Computed values

Calculations on Nb_W⁰ in Nb₂WCrC₂ [P4mm, no. 99] (24-atom supercell) with optB88-vdW yield a density of states within about 0.4 eV of the Fermi level of 0.502 states/eV per atom.
Calculations on Ga_Si (site 2 of 3) in WGeSi [Fmm2, no. 42] (sublattice concentration 1/12) with DFT-HSE06 yield a density of states within about 0.4 eV of the Fermi level of 0.154 states/eV per atom.
Calculations on V₂CS₂ [P3̄m1, no. 164] with r²SCAN+D3(BJ) yield a density of states within about 0.4 eV of the Fermi level of 0.348 states/eV per atom.
Calculations on V₃C [Cmcm, no. 63] with SOGGA11 yield a density of states within about 0.4 eV of the Fermi level of 0.590 states/eV per atom.
Calculations on Hf_Y in Y₂ScTe₂ [P4/mbm, no. 127] (sublattice concentration 1/12) with DFT (LDA) yield a density of states within about 0.4 eV of the Fermi level of 0.977 states/eV per atom.
Calculations on Li_Mo in MoAl₅ [R3̄c, no. 167] (sublattice concentration 1/8) with AM05 yield a density of states within about 0.4 eV of the Fermi level of 0.301 states/eV per atom.
Calculations on Sc₄Hf₃ZrN₈ [R3̄m, no. 166] with HISS yield a density of states within about 0.4 eV of the Fermi level of 0.183 states/eV per atom.
Calculations on TiNb₃B₄ [Pmm2, no. 25] with OFR2 yield a density of states within about 0.4 eV of the Fermi level of 0.290 states/eV per atom.
With OFR2, we obtain for Ag_Ni in VNiP [P6̄2m, no. 189] (sublattice concentration 1/9) (remark: doubtful: the average over energy may be far from the value at the Fermi level itself, and can even change the other way) a density of states within about 0.4 eV of the Fermi level of 0.907 states/eV per atom.
Calculations on a neutral Ti vacancy in TiMo5PtAl [Pmm2] (32-atom cell) with DFT-PBEsol yield a density of states within about 0.4 eV of the Fermi level of 0.906 states/eV per atom.
Calculations on Ti₃GaN₂ [P6₃/mmc, no. 194] with DFT-r2SCAN yield a density of states within about 0.4 eV of the Fermi level of 0.470 states/eV per atom.
Calculations on Zr₄SnC₂As [Amm2, no. 38] with DFT-PBEsol yield a density of states within about 0.4 eV of the Fermi level of 0.363 states/eV per atom.
Calculations on Al_Ni (site 1 of 2) in La₄Ni₃O₈ [Fmmm, no. 69] (sublattice concentration 1/6) with DFT-PBEsol (remark: doubtful) yield a density of states within about 0.4 eV of the Fermi level of 0.158 states/eV per atom, a spin polarisation near the Fermi level of -10.60 %, a net spin moment of the cell of 1.095 μB and a largest spin moment on one atom of 0.908 μB.
With MS-B86bl, we obtain for Ir substituting for Ga in V2GaC [P63/mmc] (25% Ir) a density of states within about 0.4 eV of the Fermi level of 0.544 states/eV per atom.
Calculations on Cd_Ca in CaHfNi₂ [P4/mmm, no. 123] (25% Cd substitution) with optPBE-vdW yield a density of states within about 0.4 eV of the Fermi level of 0.620 states/eV per atom.
Calculations on KHg4As3 [P4/mmm] with MGGAC yield a density of states within about 0.4 eV of the Fermi level of 0.275 states/eV per atom.